According to r2SCAN meta-GGA, a neutral vacancy on the barium sublattice in tetragonal Ba2 Ir1 O4 [P4/mmm, No. 123] (28-site supercell) (remark: not the ground state; doubtful) has a calculated gap between filled and empty levels of 0.000 eV.